First-principles data

Formula	Case	Method	Remark	Result
low-density a-InGaZnO4 (ρ = 5.53 g/cm³)	Ga atom (bonded to 5 O; to 4 O without the defect; 3.21 Å from the defect) at an O vacancy holding two H (charge +2; as one H on metal and a hydroxyl; the missing O was bonded to 1 In, 1 Ga and 1 Zn; nearest metals Zn at 1.9 Å, In at 2.1 Å, Ga at 2.7 Å, Zn at 3.4 Å and Zn at 3.4 Å)	LAK on r2SCAN geometries	such values missed their lab check; a learned potential made the glass	C_Q(⁷¹Ga) 15.2 MHz
amorphous In-Ga-Zn-O (In:Ga:Zn = 4:2:3)	Ga atom (bonded to 4 O at 1.81 to 1.86 Å), no defects, quench #2	HSE06 on r2SCAN geometries	such values missed their lab check; a learned potential made the glass	C_Q(⁷¹Ga) -14.8 MHz
amorphous In-Ga-Zn-O (In:Ga:Zn = 1:2:1)	Ga atom (bonded to 5 O; 2.56 Å from the defect) at interstitial H (charge -1; as a hydroxyl; nearest metals Ga at 2.5 Å, Ga at 2.6 Å, Ga at 2.9 Å, Ga at 3.0 Å and Zn at 3.2 Å)	LAK on r2SCAN geometries	such values missed their lab check; a learned potential made the glass; metals trap two of the electrons, and in HSE06 such forms are almost never as stable as charge +1	C_Q(⁷¹Ga) -12.7 MHz
amorphous Ga2O3	Ga atom (bonded to 5 O; 2.54 Å from the defect) at interstitial H (charge -1; as a hydroxyl; nearest metals Ga at 2.0 Å, Ga at 2.5 Å, Ga at 2.5 Å, Ga at 3.1 Å and Ga at 3.7 Å)	r2SCAN	such values missed their lab check; a learned potential made the glass; metals trap two of the electrons, and in HSE06 such forms are almost never as stable as charge +1	C_Q(⁷¹Ga) 19.6 MHz; ηQ 0.37